First-principles data

Sr₂AlO₄ in I4/mmm, #139 by DFT-r2SCAN -> bulk modulus 126 GPa
Co₂AlSi in Fm3̄m, #225 by DFT-r2SCAN -> bulk modulus 222 GPa